Relaxed structures from a DFT study of SiCl4 adsorbed on Ru/Si-terminated CsCl-type RuSi(110) precovered with 3.1 PF3 per nm²

They can include metastable forms and reference structures, such as a clean host or a free molecule. Learned potentials proposed many of the starting structures, and made any amorphous part.

A slab (Cl4F9P3Ru32Si33), relaxed in rev-vdW-DF2 with the first 32 atoms held:
81
Lattice="10.1525 0 0 -3.3842 9.5719 0 0 0 27.5" pbc="T T F"
Ru 0.846 1.196 6
Si 3.384 1.196 6
Ru 5.922 1.196 6
Si 8.46 1.196 6
Si 0 3.59 6
Ru 2.538 3.59 6
Si 5.076 3.59 6
Ru 7.614 3.59 6
Ru -0.846 5.982 6
Si 1.692 5.982 6
Ru 4.23 5.982 6
Si 6.768 5.982 6
Si -1.692 8.375 6
Ru 0.846 8.375 6
Si 3.384 8.375 6
Ru 5.922 8.375 6
Si 0 0 8.072
Ru 2.538 0 8.072
Si 5.076 0 8.072
Ru 7.614 0 8.072
Ru -0.846 2.393 8.072
Si 1.692 2.393 8.072
Ru 4.23 2.393 8.072
Si 6.768 2.393 8.072
Si -1.692 4.786 8.072
Ru 0.846 4.786 8.072
Si 3.384 4.786 8.072
Ru 5.922 4.786 8.072
Ru -2.538 7.179 8.072
Si 0 7.179 8.072
Ru 2.538 7.179 8.072
Si 5.076 7.179 8.072
Ru 0.841 1.2 10.088
Ru 5.863 1.232 10.132
Ru 2.596 3.557 10.131
Ru 7.621 3.585 10.09
Ru -0.899 6.027 10.132
Ru 4.176 6.021 10.149
Ru 0.905 8.334 10.147
Ru 5.973 8.333 10.132
Si 3.366 1.179 10.164
Si 8.463 1.2 10.166
Si -0.003 3.586 10.165
Si 5.094 3.61 10.168
Si 1.677 5.956 10.174
Si 6.755 5.959 10.168
Si -1.682 8.399 10.164
Si 3.404 8.399 10.175
Ru 7.624 0.028 12.094
Ru -0.841 2.389 12.124
Ru 0.822 4.767 12.092
Ru 5.933 4.779 12.114
Ru -0.843 9.57 12.104
Si 5.099 0.01 12.205
Si 3.365 4.775 12.224
Si 0 7.156 12.204
Si 5.082 7.202 12.225
Si -0.008 0.026 12.268
Si 1.664 2.392 12.264
Ru 4.216 2.396 12.332
Si 6.797 2.401 12.273
Si 8.463 4.756 12.272
Ru 7.609 7.191 12.333
Ru 2.55 7.169 12.362
P 4.232 2.279 14.546
P -2.422 7.207 14.547
P 2.456 7.222 14.574
F 3.052 1.539 15.289
F 5.418 1.55 15.292
F -1.303 6.37 15.284
F 1.352 8.094 15.299
F -2.168 8.572 15.298
F 4.23 3.605 15.404
F 2.217 5.886 15.378
F 6.502 6.713 15.406
F 3.696 7.74 15.401
Cl 0.388 3.472 16.026
Cl 8.585 0.788 16.099
Cl 7.338 3.779 16.841
Si 8.979 2.58 16.978
Cl -0.704 2.291 18.937

A slab (Cl4F9P3Ru32Si33), relaxed in rev-vdW-DF2 with the first 32 atoms held:
81
Lattice="10.1525 0 0 -3.3842 9.5719 0 0 0 27.5" pbc="T T F"
Ru 0.846 1.196 6
Si 3.384 1.196 6
Ru 5.922 1.196 6
Si 8.46 1.196 6
Si 0 3.59 6
Ru 2.538 3.59 6
Si 5.076 3.59 6
Ru 7.614 3.59 6
Ru -0.846 5.982 6
Si 1.692 5.982 6
Ru 4.23 5.982 6
Si 6.768 5.982 6
Si -1.692 8.375 6
Ru 0.846 8.375 6
Si 3.384 8.375 6
Ru 5.922 8.375 6
Si 0 0 8.072
Ru 2.538 0 8.072
Si 5.076 0 8.072
Ru 7.614 0 8.072
Ru -0.846 2.393 8.072
Si 1.692 2.393 8.072
Ru 4.23 2.393 8.072
Si 6.768 2.393 8.072
Si -1.692 4.786 8.072
Ru 0.846 4.786 8.072
Si 3.384 4.786 8.072
Ru 5.922 4.786 8.072
Ru -2.538 7.179 8.072
Si 0 7.179 8.072
Ru 2.538 7.179 8.072
Si 5.076 7.179 8.072
Ru 0.849 1.193 10.101
Ru 5.986 1.15 10.128
Ru 2.473 3.634 10.128
Ru 7.613 3.591 10.1
Ru 4.232 5.982 10.1
Ru 0.842 8.377 10.102
Si 3.386 1.2 10.16
Si 8.478 1.215 10.165
Si -0.016 3.568 10.163
Si 5.074 3.586 10.157
Ru -0.856 5.99 10.171
Si 1.703 6.005 10.165
Si 6.752 5.959 10.178
Si -1.673 8.402 10.176
Si 3.369 8.353 10.163
Ru 5.933 8.368 10.171
Ru 2.552 0.02 12.129
Ru -0.845 2.39 12.121
Ru 4.231 2.394 12.073
Ru 5.911 4.769 12.126
Ru 2.535 7.179 12.121
Si 0.027 0.01 12.214
Si 8.445 4.763 12.206
Si 0.001 7.207 12.215
Si 5.061 7.156 12.206
Si 5.072 0.027 12.266
Si 1.72 2.397 12.266
Si 6.744 2.401 12.251
Ru 0.833 4.799 12.317
Si 3.4 4.765 12.251
Ru 7.61 7.172 12.338
Ru 4.247 9.564 12.316
P 7.57 0.089 14.524
P 0.947 4.771 14.525
P 7.542 7.077 14.537
F 6.744 1.235 15.233
F 2.302 4.37 15.233
F 8.903 0.297 15.346
F 0.003 3.809 15.343
F 8.071 5.79 15.291
F 0.703 6.098 15.348
F 6.152 7.141 15.291
F 3.59 8.452 15.343
F -1.85 8.157 15.397
Cl 3.441 1.26 15.939
Cl 5.354 3.972 16.322
Si 4.323 2.506 17.293
Cl 5.603 1.434 18.457
Cl 2.886 3.35 18.464

A slab (Cl4F9P3Ru32Si33), relaxed in rev-vdW-DF2 with the first 32 atoms held:
81
Lattice="10.1525 0 0 -3.3842 9.5719 0 0 0 27.5" pbc="T T F"
Ru 0.846 1.196 6
Si 3.384 1.196 6
Ru 5.922 1.196 6
Si 8.46 1.196 6
Si 0 3.59 6
Ru 2.538 3.59 6
Si 5.076 3.59 6
Ru 7.614 3.59 6
Ru -0.846 5.982 6
Si 1.692 5.982 6
Ru 4.23 5.982 6
Si 6.768 5.982 6
Si -1.692 8.375 6
Ru 0.846 8.375 6
Si 3.384 8.375 6
Ru 5.922 8.375 6
Si 0 0 8.072
Ru 2.538 0 8.072
Si 5.076 0 8.072
Ru 7.614 0 8.072
Ru -0.846 2.393 8.072
Si 1.692 2.393 8.072
Ru 4.23 2.393 8.072
Si 6.768 2.393 8.072
Si -1.692 4.786 8.072
Ru 0.846 4.786 8.072
Si 3.384 4.786 8.072
Ru 5.922 4.786 8.072
Ru -2.538 7.179 8.072
Si 0 7.179 8.072
Ru 2.538 7.179 8.072
Si 5.076 7.179 8.072
Ru 0.841 1.2 10.088
Ru 5.863 1.232 10.132
Ru 2.595 3.557 10.131
Ru 7.621 3.585 10.09
Ru -0.9 6.027 10.131
Ru 4.175 6.022 10.149
Ru 0.905 8.334 10.148
Ru 5.973 8.333 10.132
Si 3.366 1.179 10.164
Si 8.462 1.2 10.166
Si -0.003 3.586 10.164
Si 5.094 3.61 10.168
Si 1.677 5.956 10.174
Si 6.755 5.959 10.169
Si -1.682 8.399 10.164
Si 3.404 8.399 10.176
Ru 7.624 0.028 12.095
Ru -0.842 2.388 12.124
Ru 0.822 4.766 12.091
Ru 5.933 4.779 12.114
Ru -0.843 9.57 12.104
Si 5.099 0.01 12.206
Si 3.365 4.775 12.223
Si 0 7.157 12.204
Si 5.082 7.202 12.226
Si -0.009 0.025 12.269
Si 1.664 2.392 12.263
Ru 4.215 2.396 12.332
Si 6.796 2.4 12.274
Si 8.463 4.755 12.272
Ru 7.609 7.191 12.334
Ru 2.549 7.168 12.363
P 4.225 2.281 14.546
P -2.421 7.206 14.548
P 2.451 7.215 14.575
F 3.047 1.537 15.286
F 5.412 1.559 15.296
F -1.297 6.374 15.285
F 1.367 8.111 15.3
F -2.175 8.572 15.3
F 4.214 3.608 15.403
F 2.175 5.882 15.372
F 6.506 6.705 15.407
F 3.702 7.697 15.407
Cl 0.368 3.435 16.013
Cl 8.548 0.766 16.132
Cl 7.327 3.778 16.841
Si 8.959 2.567 16.985
Cl -0.717 2.3 18.945

A slab (Cl4F9P3Ru32Si33), relaxed in rev-vdW-DF2 with the first 32 atoms held:
81
Lattice="10.1525 0 0 -3.3842 9.5719 0 0 0 27.5" pbc="T T F"
Ru 0.846 1.196 6
Si 3.384 1.196 6
Ru 5.922 1.196 6
Si 8.46 1.196 6
Si 0 3.59 6
Ru 2.538 3.59 6
Si 5.076 3.59 6
Ru 7.614 3.59 6
Ru -0.846 5.982 6
Si 1.692 5.982 6
Ru 4.23 5.982 6
Si 6.768 5.982 6
Si -1.692 8.375 6
Ru 0.846 8.375 6
Si 3.384 8.375 6
Ru 5.922 8.375 6
Si 0 0 8.072
Ru 2.538 0 8.072
Si 5.076 0 8.072
Ru 7.614 0 8.072
Ru -0.846 2.393 8.072
Si 1.692 2.393 8.072
Ru 4.23 2.393 8.072
Si 6.768 2.393 8.072
Si -1.692 4.786 8.072
Ru 0.846 4.786 8.072
Si 3.384 4.786 8.072
Ru 5.922 4.786 8.072
Ru -2.538 7.179 8.072
Si 0 7.179 8.072
Ru 2.538 7.179 8.072
Si 5.076 7.179 8.072
Ru 0.841 1.2 10.088
Ru 5.863 1.232 10.132
Ru 2.595 3.556 10.132
Ru 7.621 3.585 10.09
Ru -0.899 6.027 10.132
Ru 4.175 6.021 10.149
Ru 0.905 8.334 10.147
Ru 5.973 8.332 10.132
Si 3.366 1.179 10.164
Si 8.463 1.2 10.165
Si -0.003 3.586 10.165
Si 5.094 3.61 10.168
Si 1.677 5.956 10.175
Si 6.755 5.959 10.168
Si -1.682 8.398 10.164
Si 3.404 8.398 10.175
Ru 7.624 0.029 12.093
Ru -0.841 2.389 12.124
Ru 0.823 4.767 12.093
Ru 5.933 4.779 12.114
Ru -0.843 9.57 12.104
Si 5.098 0.008 12.205
Si 3.365 4.774 12.225
Si -0.001 7.155 12.205
Si 5.081 7.201 12.224
Si -0.008 0.026 12.266
Si 1.665 2.392 12.266
Ru 4.217 2.395 12.333
Si 6.798 2.401 12.272
Si 8.463 4.756 12.273
Ru 7.608 7.192 12.333
Ru 2.551 7.17 12.362
P 4.24 2.274 14.547
P -2.427 7.214 14.547
P 2.465 7.235 14.574
F 5.412 1.514 15.285
F 3.047 1.562 15.295
F -1.333 6.351 15.29
F 1.304 8.029 15.299
F -2.139 8.576 15.291
F 4.277 3.597 15.407
F 2.333 5.893 15.393
F 6.482 6.758 15.406
F 3.668 7.853 15.386
Cl 0.404 3.554 16.041
Cl 8.655 0.83 16.072
Cl 7.341 3.782 16.836
Si 9.008 2.62 16.973
Cl -0.682 2.322 18.932

A slab (Cl4F9P3Ru32Si33), relaxed in rev-vdW-DF2 with the first 32 atoms held:
81
Lattice="10.1525 0 0 -3.3842 9.5719 0 0 0 27.5" pbc="T T F"
Ru 0.846 1.196 6
Si 3.384 1.196 6
Ru 5.922 1.196 6
Si 8.46 1.196 6
Si 0 3.59 6
Ru 2.538 3.59 6
Si 5.076 3.59 6
Ru 7.614 3.59 6
Ru -0.846 5.982 6
Si 1.692 5.982 6
Ru 4.23 5.982 6
Si 6.768 5.982 6
Si -1.692 8.375 6
Ru 0.846 8.375 6
Si 3.384 8.375 6
Ru 5.922 8.375 6
Si 0 0 8.072
Ru 2.538 0 8.072
Si 5.076 0 8.072
Ru 7.614 0 8.072
Ru -0.846 2.393 8.072
Si 1.692 2.393 8.072
Ru 4.23 2.393 8.072
Si 6.768 2.393 8.072
Si -1.692 4.786 8.072
Ru 0.846 4.786 8.072
Si 3.384 4.786 8.072
Ru 5.922 4.786 8.072
Ru -2.538 7.179 8.072
Si 0 7.179 8.072
Ru 2.538 7.179 8.072
Si 5.076 7.179 8.072
Ru 0.793 1.233 10.148
Ru 5.922 1.206 10.066
Ru 2.477 3.627 10.142
Ru 4.233 5.983 10.081
Ru 5.992 8.33 10.133
Ru 0.836 8.37 10.075
Si 3.375 8.38 10.145
Si 3.391 1.197 10.169
Si 8.441 1.173 10.165
Si -0.002 3.59 10.202
Si 5.074 3.584 10.163
Ru 7.672 3.557 10.151
Ru -0.852 5.981 10.188
Si 1.705 6.009 10.169
Si 6.758 5.956 10.18
Si -1.668 8.4 10.179
Ru 2.566 0.024 12.114
Ru 4.235 2.386 12.104
Ru 5.908 4.773 12.109
Ru 2.545 7.212 12.093
Ru 4.211 9.538 12.076
Si 6.725 2.369 12.236
Si 3.418 4.78 12.218
Si 8.454 4.779 12.243
Si 0.01 7.229 12.209
Si 5.047 7.156 12.248
Si -3.375 9.562 12.181
Si 1.716 2.393 12.281
Ru 0.876 4.826 12.349
Si 5.087 0.024 12.352
Ru 9.275 2.354 12.363
Ru 7.611 7.177 12.356
P 1.177 5.088 14.533
P 9.091 2.025 14.556
P 7.433 7.267 14.562
F 2.343 6.032 15.047
F 7.96 1.061 15.099
F 6.183 7.984 15.216
F 0.135 1.382 15.363
F 1.53 3.844 15.44
F 0.043 5.696 15.448
F 7.341 5.934 15.398
F -1.612 8.005 15.405
F 8.798 3.233 15.531
Cl 4.963 2.908 15.726
Cl 1.679 9.153 15.964
Si 4.648 1.311 16.961
Cl 2.705 1.295 17.555
Cl 5.88 1.465 18.573

A slab (Cl4F9P3Ru32Si33), relaxed in rev-vdW-DF2 with the first 32 atoms held:
81
Lattice="10.1525 0 0 -3.3842 9.5719 0 0 0 27.5" pbc="T T F"
Ru 0.846 1.196 6
Si 3.384 1.196 6
Ru 5.922 1.196 6
Si 8.46 1.196 6
Si 0 3.59 6
Ru 2.538 3.59 6
Si 5.076 3.59 6
Ru 7.614 3.59 6
Ru -0.846 5.982 6
Si 1.692 5.982 6
Ru 4.23 5.982 6
Si 6.768 5.982 6
Si -1.692 8.375 6
Ru 0.846 8.375 6
Si 3.384 8.375 6
Ru 5.922 8.375 6
Si 0 0 8.072
Ru 2.538 0 8.072
Si 5.076 0 8.072
Ru 7.614 0 8.072
Ru -0.846 2.393 8.072
Si 1.692 2.393 8.072
Ru 4.23 2.393 8.072
Si 6.768 2.393 8.072
Si -1.692 4.786 8.072
Ru 0.846 4.786 8.072
Si 3.384 4.786 8.072
Ru 5.922 4.786 8.072
Ru -2.538 7.179 8.072
Si 0 7.179 8.072
Ru 2.538 7.179 8.072
Si 5.076 7.179 8.072
Ru 0.841 1.2 10.088
Ru 5.863 1.232 10.132
Ru 2.595 3.556 10.132
Ru 7.621 3.585 10.09
Ru -0.899 6.027 10.132
Ru 4.176 6.021 10.149
Ru 0.905 8.334 10.147
Ru 5.973 8.332 10.132
Si 3.366 1.179 10.164
Si 8.463 1.2 10.165
Si -0.003 3.586 10.165
Si 5.094 3.61 10.168
Si 1.677 5.956 10.175
Si 6.755 5.959 10.168
Si -1.682 8.399 10.164
Si 3.404 8.399 10.175
Ru 7.624 0.028 12.093
Ru -0.841 2.389 12.124
Ru 0.822 4.767 12.093
Ru 5.933 4.779 12.114
Ru -0.843 9.57 12.104
Si 5.098 0.009 12.205
Si 3.365 4.774 12.224
Si -0.001 7.156 12.205
Si 5.081 7.202 12.225
Si -0.008 0.026 12.267
Si 1.665 2.392 12.266
Ru 4.216 2.395 12.333
Si 6.797 2.401 12.273
Si 8.463 4.756 12.273
Ru 7.608 7.191 12.333
Ru 2.551 7.17 12.362
P 4.236 2.277 14.547
P -2.425 7.209 14.547
P 2.462 7.231 14.574
F 5.415 1.532 15.289
F 3.049 1.553 15.292
F -1.317 6.361 15.287
F 1.326 8.061 15.298
F -2.158 8.573 15.296
F 4.255 3.602 15.405
F 2.282 5.892 15.388
F 6.492 6.731 15.405
F 3.683 7.806 15.392
Cl 8.628 0.82 16.086
Cl 0.403 3.525 16.059
Cl 7.34 3.787 16.842
Si 8.994 2.607 16.986
Cl -0.707 2.306 18.947

A slab (F9P3Ru32Si32), relaxed in rev-vdW-DF2 with the first 32 atoms held:
76
Lattice="10.1525 0 0 -3.3842 9.5719 0 0 0 27.5" pbc="T T F"
Ru 0.846 1.196 6
Si 3.384 1.196 6
Ru 5.922 1.196 6
Si 8.46 1.196 6
Si 0 3.59 6
Ru 2.538 3.59 6
Si 5.076 3.59 6
Ru 7.614 3.59 6
Ru -0.846 5.982 6
Si 1.692 5.982 6
Ru 4.23 5.982 6
Si 6.768 5.982 6
Si -1.692 8.375 6
Ru 0.846 8.375 6
Si 3.384 8.375 6
Ru 5.922 8.375 6
Si 0 0 8.072
Ru 2.538 0 8.072
Si 5.076 0 8.072
Ru 7.614 0 8.072
Ru -0.846 2.393 8.072
Si 1.692 2.393 8.072
Ru 4.23 2.393 8.072
Si 6.768 2.393 8.072
Si -1.692 4.786 8.072
Ru 0.846 4.786 8.072
Si 3.384 4.786 8.072
Ru 5.922 4.786 8.072
Ru -2.538 7.179 8.072
Si 0 7.179 8.072
Ru 2.538 7.179 8.072
Si 5.076 7.179 8.072
Ru 0.848 1.193 10.101
Ru 5.985 1.152 10.127
Ru 2.475 3.634 10.127
Ru 7.614 3.593 10.1
Ru 4.233 5.983 10.1
Ru 0.842 8.376 10.101
Si 3.386 1.2 10.158
Si 8.478 1.215 10.163
Si -0.015 3.568 10.165
Si 5.076 3.589 10.158
Ru -0.855 5.989 10.172
Si 1.704 6.005 10.163
Si 6.752 5.959 10.177
Si -1.674 8.401 10.179
Si 3.37 8.354 10.165
Ru 5.931 8.37 10.172
Ru 2.554 0.022 12.127
Ru 4.231 2.394 12.071
Ru 9.305 2.387 12.121
Ru 5.912 4.772 12.126
Ru 2.533 7.176 12.121
Si 0.021 0.011 12.22
Si 6.743 2.404 12.248
Si 3.403 4.766 12.248
Si 8.447 4.766 12.21
Si 0.004 7.203 12.22
Si 5.062 7.16 12.21
Si 5.066 0.028 12.26
Si 1.722 2.393 12.26
Ru 0.837 4.791 12.319
Ru 7.611 7.175 12.336
Ru 4.238 9.565 12.319
P 7.507 0.081 14.528
P 0.959 4.712 14.528
P 7.566 7.111 14.538
F 6.594 1.16 15.233
F 2.28 4.209 15.233
F -0.045 3.791 15.323
F -2.046 5.839 15.306
F 6.186 7.193 15.305
F 3.588 8.4 15.323
F 8.811 0.362 15.372
F 0.791 6.035 15.372
F -1.814 8.206 15.369
